First-principles data

Crystal & Space group & System & Theory & Remark & Result \\
\hline
fluorite CaF$_{2}$ & - & interstitial Ta & DFT-HSE06 & a lower state may be missing; this method missed its lab check on levels & PL FWHM (300 K, electron capture, initial charge +4) 0.94 eV \\
wurtzite BeO & P63mc & N on O's site & DFT-HSE06 & not checked against measurements & PL FWHM (300 K, electron capture, initial charge 0) 1.01 eV \\
β-Si$_{3}$N$_{4}$ & - & Cr substitutional on Si & DFT-HSE06 & this method missed its lab check on levels & PL FWHM (300 K, electron capture, initial charge 0) 0.74 eV \\
α-quartz SiO$_{2}$ & P3$_{2}$21 & interstitial Cr & DD-RSH-CAM & a lower state may be missing; this method missed its lab check on levels & full width at half maximum of the emission band at 300 K for hole capture at charge +1 0.82 eV \\
HfZrO$_{4}$ & P2$_{1}$ & Ta substitutional on Hf, atomically ordered alloy & DD-RSH-CAM & this method missed its lab check on levels & full width at half maximum of the emission band at 300 K for hole capture at charge 0 0.69 eV \\
ZnInGaO$_{4}$ & R3m & Y substitutional on In & DD-RSH-CAM & not converged with the cell's size; the carriers may be the host's own; a charge may not be stable & PL FWHM (300 K, electron capture, initial charge +1) 0.68 eV \\
zinc blende AlSb & - & Ge substitutional on Al & DD-RSH-CAM & this method missed its lab check on levels & full width at half maximum of the emission band at 300 K for hole capture at charge 0 0.22 eV \\
4H-SiC & P6$_{3}$mc & interstitial Ag & DD-RSH-CAM & a lower state may be missing; this method missed its lab check on levels & PL FWHM (300 K, electron capture, initial charge +2) 0.47 eV \\
α-Al$_{2}$O$_{3}$ & - & Zr substitutional on Al & DFT-HSE06 & this method missed its lab check on levels & full width at half maximum of the emission band at 300 K for hole capture at charge 0 0.78 eV \\
ferroelectric LiNbO$_{3}$ & R3c & interstitial Ta & DFT-HSE06 & a lower state may be missing; an unsure finite-size correction; a charge may not be stable; the guest may have taken a host atom's site; this method missed its lab check on levels & full width at half maximum of the emission band at 300 K for hole capture at charge +4 0.63 eV \\
c-In$_{2}$O$_{3}$ & - & Ni substitutional on In, Wyckoff 8a site, 6-fold coordinated by O, mean neighbour distance 2.18 Å & DD-RSH-CAM & this method missed its lab check on levels & full width at half maximum of the emission band at 300 K for hole capture at charge -1 0.64 eV \\
In4AsP3 & P-43m & interstitial Ti, an ordered alloy & DFT-HSE06 & a lower state may be missing; this method missed its lab check on levels & PL FWHM (300 K, electron capture, initial charge +3) 0.22 eV \\